Simulation summary

Calculations on NaTbGeO₄ (Pnma) with DFT (r2SCAN) yield an electrons per atom (filled shells, O 2p) of 5.0 and a band centre from the valence band top (filled shells, O 2p) of -1.61 eV.

With DFT (r2SCAN), we obtain for RbMgPO4 (Pnma) a distance to the next valence band of 0.00 eV.

With r2SCAN+rVV10, we obtain for UBr2F (R3m) a sizes of spin moments (with spin-orbit coupling, U) of 2.39 μB and a net spin moment (with spin-orbit coupling) of 2.89 μB per formula unit.

With hybrid DFT (HSE06), we obtain for AuTcBr₆ (C2/m) a calculated band gap of 1.24 eV.